First-principles data

[r2SCAN+U] NaFe5O8 (P4332): D_calc = 4.73 g/cm3, energy above the convex hull of competing phases = -1 meV/atom
[r2SCAN] AsCu₄Te₃ (No. 25): V/N = 22.2 Å3/atom
[r2SCAN] Pd2MnPb (Fm-3m): D_calc = 11.41 g/cm3, energy above the convex hull of competing phases = 106 meV/atom, cohesive energy per atom = 3.87 eV per atom, DOS at the Fermi level = 0.45 per eV per atom
[r2SCAN+rVV10] CrMnO₃ (No. 9): theoretical E_g (direct) = 0.79 eV
[r2SCAN+rVV10] MoO2F2 (R3): total magnetic moment per atom = 0.00 μB/atom
[HSE06] MgTiSb2O6 (R3): theoretical band-gap energy = 3.35 eV
[PBE] hexagonal SrNiO3 (P63/mmc): total magnetic moment per atom = 0.00 μB/atom
[r2SCAN+rVV10] AsHo₃S₆ (No. 146) (remark: 4f moments left out): total magnetic moment per atom = 0.00 μB/atom
[r2SCAN] AcO₄Pa (No. 166): D_calc = 9.70 g/cm3, energy above the convex hull of competing phases = -113 meV/atom, cohesive energy per atom = 7.46 eV per atom
[r2SCAN+U] CrF₂O₄V₄ (No. 10): total magnetic moment per atom = 0.00 μB/atom
[r2SCAN+rVV10] Nd2MoO6 (I41/acd): shear modulus = 54 GPa, elastic modulus (E) = 140 GPa
[r2SCAN] Hg₁₃Li₂Mn₂O₃ (No. 10): maximum on-site magnetic moment = 3.98 μB, magnetization = 0.00 T, modulus of the electron spin polarization P(E_F) = 1 %, energy advantage of parallel spin alignment over the best alternative arrangement = -48 meV per magnetic atom
[r2SCAN+rVV10] FInSe (No. 160): formation enthalpy = -1.53 eV per atom
[r2SCAN+rVV10] potassium bromate (No. 160): D_calc = 3.42 g/cm3, energy above the convex hull of competing phases = 112 meV/atom, cohesive energy per atom = 2.91 eV per atom [experiment: density = 3.3 g/cm³]
[PBEsol] Al₃NiZr₂ (No. 194), compare: mixture: volume V from the PBE functional revised for solids (PBEsol) = 16.19 Å3/atom, E_form at the PBEsol level = -0.594 eV per atom, largest atomic magnetic moment calculated with the PBEsol functional = 0.00 μB
[HSE06] ordered Cs₀.₅Rb₁.₅O (No. 115): theoretical band-gap energy = 2.72 eV
[r2SCAN] lithium hexafluoroplumbate(IV) (No. 70): theoretical band-gap energy = 4.10 eV
[PBE] FeLi₃O₆ (No. 116): D_calc = 2.31 g/cm3, energy above the convex hull of competing phases = 107 meV/atom, cohesive energy per atom = 4.12 eV per atom
[r2SCAN] Ir₂MnRhSi₂ (No. 31): V/N = 13.9 Å3/atom
[r2SCAN] Cs₃F₂O₆TlV₂ (No. 164): r2SCAN high-frequency relative permittivity = 3.13
[HSE06] Bi₂I₂La₂Mg (No. 166): theoretical band-gap energy = 1.33 eV
[the Bethe-Salpeter equation (on r2SCAN's bands)] LaLiO₄Ti (No. 40), gap: HSE06: S_1 exciton binding energy (BSE) = 1.476 eV, energy offset ΔE of the lowest optically bright exciton from the lowest singlet state = 416 meV, offset above S_1 of the lowest singlet exciton that is not optically dark = 13 meV, total oscillator strength of the first bright excitonic transition = 0.54 per nm³, first bright exciton's oscillator strength in its most strongly absorbed polarisation = 1.6 per nm³, ΔE_ST = 89.8 meV
[r2SCAN] Mn₂PdRh (No. 225): V/N = 14.5 Å3/atom
[r2SCAN] barium thorium oxide (No. 62): D_calc = 7.99 g/cm3, energy above the convex hull of competing phases = 138 meV/atom, cohesive energy per atom = 6.80 eV per atom [experiment: BaThO3 (phase not stated): density = 7.66 g/cm³ (given as specific gravity)]
[r2SCAN] AlNV₃ (No. 221): maximum on-site magnetic moment = 0.79 μB, magnetization = 0.00 T, modulus of the electron spin polarization P(E_F) = 0.0 %, energy advantage of parallel spin alignment over the best alternative arrangement = -16 meV per magnetic atom
[HSE06] Li₅SbSnZn (No. 160): theoretical band-gap energy = 0.25 eV
[the RPA on formation and cohesion (on PBEsol's orbitals)] Cu₄InY (No. 216) (remark: from fcc In): formation energy in the random phase approximation = -0.35 eV per atom
[HSE06+D3] Li2MgTh2N4 (R-3m): theoretical E_g (direct) = 3.01 eV, D_calc = 7.87 g/cm3, energy above the convex hull of competing phases = 56 meV/atom
[r2SCAN] CuMgSi (No. 62): total magnetic moment per atom = 0.00 μB/atom
[r2SCAN+U] CeCoPa2O8 (I4/mmm): formation enthalpy = -3.47 eV per atom
[HSE06] KNaSnSr (No. 216): theoretical E_g (direct) = 1.30 eV
[HSE06] potassium aluminium tetrafluoride (No. 127): theoretical E_g (direct) = 9.58 eV